Calculated properties

Formula	Space group	Functional	Result
RaBa14Bi6In6UO42	R-3, #148	r2SCANh	calculated band gap 2.14 eV
ordered ZrW1.25Mo0.75 (11-23)	R-3m, #166	r²SCAN	surface formation energy 3.08 J/m²